Computed values

ZrRhPdAl in I-4m2 by LDA → density of states within about 0.2 eV of the Fermi level 0.380 states/eV per atom, mean Fermi velocity 2.651 10⁵ m/s
zinc-blende BN, biaxially strained by +1% in the (111) plane, cell otherwise fixed by LDA → energy relative to the unstrained cell 3.916 meV/atom, mean in-plane stress, positive in tension 10.68 GPa
InAl3P3As in Amm2, under 0.5 GPa pressure by DD-RSH-CAM → theoretical smallest direct gap 1.820 eV
Re2S2SeTe in P3m1 by HSE06 → density of states within about 0.2 eV of the Fermi level 0.568 states/eV per atom
In3GaN2As2 in P3m1 by PBEsol → elastic constant C33 153.9 GPa, elastic constant C44 29.99 GPa, Poisson's ratio (Hill average) 0.320, Vickers hardness (empirical estimate) 5.194 GPa, longitudinal speed of sound in a polycrystal 4.599 km/s, transverse speed of sound in a polycrystal 2.364 km/s
AgSnGaF6 in P312 by HSE06 → theoretical smallest direct gap 4.645 eV
Ti3MoIr2 in Cmmm, -0.5% (001) biaxial strain by r2SCAN → longest distance from Ti to its first shell of neighbours 2.701 Å, strain normal to the (001) plane 0.529 %
LiYC in F-43m by PET-OMAD-S+D3(BJ) (machine-learned potential) → formation energy -0.20 eV per atom
CsRbYInO4 in P2/m by LDA → hole mass (harmonic mean over directions) 1.119 m_e
TaVMn2 in Cmmm by SG4 → volume 12.7 Å³ per atom
AlPS2Se2 in C2 by PBEsol → elastic Debye temperature 243.8 K
ordered Sc0.5Al0.5N in R3m by PET-OMAD-S (machine-learned potential) → elastic constant C44 38.84 GPa, Poisson's ratio (Hill average) 0.331, longitudinal speed of sound in a polycrystal 8.536 km/s, transverse speed of sound in a polycrystal 4.289 km/s, elastic Debye temperature 620.4 K